Formula; Space group; Case; Method; Remark; Result
cubic Cu4AuHf; F-43m; substitutional scandium on the hafnium site (Sc_Hf), site fraction 1/4; optB88-vdW; -; density of states N(E) averaged over approximately EF ± 0.4 eV 0.443 states/eV per atom
orthorhombic CaBa3Te4; Cmmm; substitutional iodine on the tellurium site (I_Te) (next to 5 Ba and 1 Ca), site fraction 1/16; HSE06; doubtful: it includes the strain energy of another functional's geometry; substitution energy 0.74 eV
LiH3NI; P21; neutral H vacancy (site 3 of 3), 24-atom cell; HSE06+D3(BJ); doubtful: differences from other cells or methods may come from unequal k-meshes, smearings or other settings; maximum atom-resolved spin moment 0.312 μB
monoclinic YLaGe3; C2/c; substitutional strontium on the yttrium site (Sr_Y), site fraction 1/6; r2SCAN; -; "lattice parameter a 4.406 Å; lattice parameter b 27.00 Å; lattice constant c 4.030 Å; doped-site bond distance d_avg, averaged over the 7 nearest neighbours 3.102 Å; lattice volume change on a per-atom basis 1.555 %"
Zr2InAl; I-4m2; -; LDA; -; density of states N(E) averaged over approximately EF ± 0.4 eV 0.651 states/eV per atom
tetragonal bismuth oxytelluride; I4/mmm; substitutional ruthenium on the bismuth site (Ru_Bi), site fraction 1/10; SOGGA; -; "density of states N(E) averaged over approximately EF ± 0.4 eV 0.203 states/eV per atom; spin polarization P close to the Fermi level 12.42 %; M_tot per cell 0.993 μB; maximum atom-resolved spin moment 0.732 μB"
Ta2Sn3SSe9; P1; neutral Se vacancy (site 1 of 9), 30-atom cell, from the pure elements; r²SCAN+D3(BJ); -; E_f 2.28 eV
Hf2Te; -; (100) film, about 8 Å thick, with Ti for the outermost Hf; r2SCAN; -; magnetization M 0.45 μB/atom